Computed values

- AgAl3As2Te2 (space group P-4m2): r2SCAN cell volume per atom 27 Å^3/atom